DFT results

Crystal & Space group & Method & Remark & ΔE$_{mix}$ vs. P6/mmm NbAu$_2$ and P6/mmm TaAu$_2$ [meV per atom] \\
\hline
Au6 Nb2 Ta1 & No. 166 & LAK & doubtful: it includes the strain energy of another functional's geometry & -0.584 \\